| formula | space group | method | result |
|---|---|---|---|
| Bi$_{2}$ScSbS$_{3}$Te$_{3}$ | #8 | PBE+D3(BJ) | mean distance from Sb to its nearest neighbour 2.619 Å; mean distance from Sc to its nearest neighbour 2.618 Å |
| Ga4B2Sb3P3 | P1 | DFT (LDA) | mean distance from Sb to its nearest neighbour 2.271 Å |
| Ga4B2Sb5P | P1 | DFT (LDA) | mean distance from Sb to its nearest neighbour 2.289 Å |